First-principles data

Formula & System & Functional & Remark & Result \\
\hline
missing O atom near the interface of amorphous Al$_{2}$O$_{3}$ with amorphous InGaZn$_{4}$O$_{7}$ & within a-Al$_{2}$O$_{3}$, 3.0 Å beyond interface 2, first shell of 3 Al & HISS & one site in one model; a metastable level in HSE06; the same calculation in HSE06 missed its lab check & transition level above valence band of amorphous InGaZn4O7 (+1/0) 3.20 eV \\
an O vacancy with added 2 H near the interface of amorphous HfO2 on amorphous InGaZn4O7 & 0.6 Å into the amorphous InGaZn4O7 from interface 1 & TASK & one site in one model; one charge is only metastable; the glass itself may hold the carrier; the same calculation in HSE06 missed its lab check & transition level above valence band of amorphous InGaZn4O7 (+2/0) 2.29 eV \\